Crystal; System; Functional; Remark; Result
vacant O site with chlorine introduced, located close to where amorphous Al2O3 meets the (001) face of bixbyite In2O3; 7.3 Å into the bixbyite In2O3 from interface 1; r²SCAN; "one site in one model; not checked against measurements"; "chlorine binding energy (positive when bound, relative to the free atom) for a charge-conserving reaction at q = +1 3.01 eV; Cl binding energy (relative to the isolated atom, positive means bound) with the electron chemical potential at the VBM of In2O3 (bixbyite) 1.12 eV; energy released on binding a free Cl atom with the Fermi level in the middle of the band gap of bixbyite In2O3 1.96 eV; binding energy relative to an isolated Cl atom with the Fermi level at the conduction band minimum of bixbyite In2O3 (positive = bound) 2.79 eV"
missing O atom with Cl added, near the boundary of amorphous HfO2 on amorphous In2O3; 2.0 Å into the amorphous HfO2 from interface 1; HSE; "one site in one model; a lower structure may be missing; not checked against measurements"; "chlorine binding energy (positive when bound, relative to the free atom) for a charge-conserving reaction at q = +2 0.52 eV; energy released on binding a free Cl atom, with the Fermi level at the conduction-band minimum of amorphous In2O3 1.59 eV"
missing O atom with Cl added, near the boundary of amorphous SiO2 on amorphous InGaZnO4; 0.7 Å into the amorphous InGaZnO4 from interface 2; HISS; "one site in one model; not checked against measurements"; chlorine binding energy (positive when bound, relative to the free atom) for a charge-conserving reaction at q = +1 3.25 eV
O vacancy with added Cl near the interface of orthorhombic Hf0.5Zr0.5O2(100) on amorphous SiO2; 0.3 Å into the orthorhombic Hf0.5Zr0.5O2 from interface 1; HISS; "one site in one model; includes a wider rearrangement of the stack; not checked against measurements"; "chlorine binding energy (positive when bound, relative to the free atom) for a charge-conserving reaction at q = +2 -0.10 eV; chlorine binding energy (positive when bound, relative to the free atom) for a charge-conserving reaction at q = +1 4.08 eV; chlorine binding energy (positive when bound, relative to the free atom) for a charge-conserving reaction at q = 0 2.01 eV; chlorine binding energy (positive when bound, relative to the free atom) for a charge-conserving reaction at q = -1 2.98 eV; binding energy (positive if bound) relative to a free Cl atom (Fermi level at mid-gap of orthorhombic Hf0.5Zr0.5O2) 1.99 eV; binding energy (positive if bound) relative to a free Cl atom (Fermi level at the CBM of orthorhombic Hf0.5Zr0.5O2) 2.34 eV"
Si dangling bond (backed by two Ge and one O) with added Cl near the interface of HfO2/SiO2 on Si0.75Ge0.25(001) strained to Si; 0.4 Å into the Si0.75Ge0.25 from interface 4, the lower (001) face of Si0.75Ge0.25 against SiO2; HSE; "one site in one model; the site was built around H, so may be tight; a lower structure may be missing; not checked against measurements"; "chlorine binding energy (positive when bound, relative to the free atom) for a charge-conserving reaction at q = 0 4.35 eV; binding energy with respect to free atomic chlorine (positive if favorable) for a Fermi level at the Si0.75Ge0.25 valence band edge 4.35 eV; BE w.r.t. free Cl atom (positive = bound, midgap EF in Si0.75Ge0.25) 4.35 eV; energy gain on capture of a neutral Cl atom from vacuum (Fermi level at the Si0.75Ge0.25 conduction-band minimum, positive if exothermic) 4.13 eV"
As dangling bond (backed by one Al, one Ga and one In) with added Cl near the interface of Al2O3 on As-terminated In0.5Ga0.5As(001); 0.8 Å into the In0.5Ga0.5As from interface 2, the lower As-terminated (001) face of In0.5Ga0.5As against Al2O3; HSE; "one site in one model; the site was built around H, so may be tight; a lower structure may be missing; the passivant doesn't stay bonded at the defect; the defect moves or rebonds away from this site; not checked against measurements"; chlorine binding energy (positive when bound, relative to the free atom) for a charge-conserving reaction at q = -1 2.65 eV
missing O atom with Cl added, near the boundary of amorphous Al2O3 on amorphous InGaZnO4; 0.2 Å into the amorphous InGaZnO4 from interface 1; r²SCAN; "one site in one model; not checked against measurements"; chlorine binding energy (positive when bound, relative to the free atom) for a charge-conserving reaction at q = +1 3.65 eV
a Si dangling bond (backed by two Si and one O) with added Cl near the interface of Al2O3 on Si(001); 0.6 Å into the Si from interface 2, the lower (001) face of Si against Al2O3; HISS; "one site in one model; the site was built around H, so may be tight; a lower structure may be missing; not checked against measurements"; "chlorine binding energy (positive when bound, relative to the free atom) for a charge-conserving reaction at q = 0 4.18 eV; binding energy Eb with respect to a free Cl atom (EF at the Si VBM, Eb > 0 if bound) 3.78 eV; binding energy Eb with respect to a free Cl atom (EF at Si mid-gap, Eb > 0 if bound) 4.18 eV; dissociation energy to release a free Cl atom with the Fermi level at the CBM of Si (positive if bound) 3.55 eV"
Ga dangling bond (backed by three N) with added Cl near the interface of SiO2 on the polar faces of GaN; 0.7 Å into the GaN from interface 1, the Ga face, (0001), of GaN against SiO2; r²SCAN; "one site in one model; the site was built around H, so may be tight; a lower structure may be missing; the passivant also bonds to other atoms; not checked against measurements"; "chlorine binding energy (positive when bound, relative to the free atom) for a charge-conserving reaction at q = +1 1.18 eV; chlorine binding energy (positive when bound, relative to the free atom) for a charge-conserving reaction at q = 0 3.81 eV; binding energy with respect to free atomic chlorine (positive if favorable) for a Fermi level at the GaN valence band edge 1.49 eV; BE w.r.t. free Cl atom (positive = bound, midgap EF in GaN) 2.68 eV; energy gain on capture of a neutral Cl atom from vacuum (Fermi level at the GaN conduction-band minimum, positive if exothermic) 3.81 eV"
Cl added to a threefold-coordinated C atom (bonded to three Si) near the interface of SiO2 with the polar surfaces of 4H-SiC; 1.0 Å into the 4H-SiC from interface 2, the C face, (000-1), of 4H-SiC against SiO2; HISS; "one site in one model; the site was built around H, so may be tight; a lower structure may be missing; not checked against measurements"; "chlorine binding energy (positive when bound, relative to the free atom) for a charge-conserving reaction at q = 0 1.69 eV; BE vs. free Cl atom (EF at 4H-SiC VB edge, positive = bound) 1.69 eV; Cl binding energy Eb (free-atom reference, positive if bound, EF at 4H-SiC midgap) 1.69 eV; energy cost of removing the bound Cl as a free atom with EF at the conduction band edge of 4H-SiC 0.21 eV"
dangling bond on a Si atom back-bonded to three Si atoms, with Cl added, near the interface between HfO2 and Si(001); 0.6 Å into the Si from interface 1, the upper (001) face of Si against HfO2; HISS; "one site in one model; the site was built around H, so may be tight; a lower structure may be missing; not checked against measurements"; "chlorine binding energy (positive when bound, relative to the free atom) for a charge-conserving reaction at q = 0 3.08 eV; binding energy Eb with respect to a free Cl atom (EF at Si mid-gap, Eb > 0 if bound) 3.08 eV; dissociation energy to release a free Cl atom with the Fermi level at the CBM of Si (positive if bound) 2.86 eV"
dangling bond on a Ge atom back-bonded to three Ge atoms, with Cl added, near the interface between HfO2 and Ge(001); 0.6 Å into the Ge from interface 2, the lower (001) face of Ge against HfO2; HSE; "one site in one model; the site was built around H, so may be tight; a lower structure may be missing; the passivant also bonds to other atoms; includes a wider rearrangement of the stack; not checked against measurements"; "chlorine binding energy (positive when bound, relative to the free atom) for a charge-conserving reaction at q = 0 3.57 eV; binding energy Eb with respect to a free Cl atom (EF at the Ge VBM, Eb > 0 if bound) 3.53 eV; binding energy Eb with respect to a free Cl atom (EF at Ge mid-gap, Eb > 0 if bound) 3.20 eV; dissociation energy to release a free Cl atom with the Fermi level at the CBM of Ge (positive if bound) 2.86 eV"
Si dangling bond (backed by three O) with added Cl near the interface of SiO2 on Si0.75Ge0.25(110) strained to Si; 4.3 Å into the amorphous SiO2 from interface 2; r²SCAN; "one site in one model; the site was built around H, so may be tight; a lower structure may be missing; not checked against measurements"; "chlorine binding energy (positive when bound, relative to the free atom) for a charge-conserving reaction at q = 0 4.82 eV; binding energy with respect to free atomic chlorine (positive if favorable) for a Fermi level at the Si0.75Ge0.25 valence band edge 4.53 eV; BE w.r.t. free Cl atom (positive = bound, midgap EF in Si0.75Ge0.25) 4.80 eV; energy gain on capture of a neutral Cl atom from vacuum (Fermi level at the Si0.75Ge0.25 conduction-band minimum, positive if exothermic) 4.82 eV"
Si4O5N2/Si(001); Si dangling bond (backed by three Si, a centre of the Pb family) with added Cl near the interface, 0.9 Å into the Si from interface 1; r²SCAN; "one site in one model; the site was built around H, so may be tight; a lower structure may be missing; not checked against measurements"; "chlorine binding energy (positive when bound, relative to the free atom) for a charge-conserving reaction at q = 0 2.30 eV; binding energy Eb with respect to a free Cl atom (EF at the Si VBM, Eb > 0 if bound) 2.30 eV; binding energy Eb with respect to a free Cl atom (EF at Si mid-gap, Eb > 0 if bound) 2.30 eV; dissociation energy to release a free Cl atom with the Fermi level at the CBM of Si (positive if bound) 2.30 eV"
ordinary Si–Si bond with additional Cl in the vicinity of the interface of SiO2 with (001) silicon (model 2); 1.9 Å into the Si from interface 1; r²SCAN; "one site in one model; the passivant doesn't stay bonded at the defect; not checked against measurements"; "binding energy Eb with respect to a free Cl atom (EF at Si mid-gap, Eb > 0 if bound) 1.89 eV; dissociation energy to release a free Cl atom with the Fermi level at the CBM of Si (positive if bound) 2.27 eV"
missing O atom with Cl added, near the boundary of amorphous Al2O3 on amorphous In3GaZn2O8; 0.4 Å into the amorphous Al2O3 from interface 1; HSE; "one site in one model; a lower structure may be missing; not checked against measurements"; "binding energy Eb referenced to an isolated Cl atom, positive for a bound state, for the Fermi level at the valence band maximum of amorphous In3GaZn2O8 -0.03 eV; E_bind of Cl (isolated-atom reference, positive = stable against loss of the atom), EF at mid-gap of amorphous In3GaZn2O8 1.10 eV; energy released on binding a free Cl atom, with the Fermi level at the conduction-band minimum of amorphous In3GaZn2O8 2.23 eV"